Computed values

Ca2AuSb [Fm-3m] was studied in r²SCAN, where its Au Bader charge equals -1.22 e. Within r²SCAN, cubic HfAuTl [F-43m, no. 216] is found to have an Au Bader charge of -1.55 e.